Calculated properties

| compound | system | theory | remark | A$_{iso}$(⁹³Nb) [MHz] |
|---|---|---|---|---|
| monoclinic hafnium oxide | nearest-neighbor C$_{\mathrm{O}}$–Nb$_{\mathrm{Hf}}$ pair, charge +2, spin 1/2, on the O site with 3 Hf at a mean 2.08 Å, about C1 symmetry, nucleus: Nb with 6 O at 1.99 to 2.19 Å and 1 C at 2.02 Å, part of the defect, 2.02 Å from the atom with the most spin | DD-PBE0 on HSE06 geometries | transition-metal guests' couplings missed their lab check; much of the isotropic part may be the PAW potential's error; the PAW potential put a test molecule's isotropic part far off; the orbital term is left out, and may be large | 13.7 |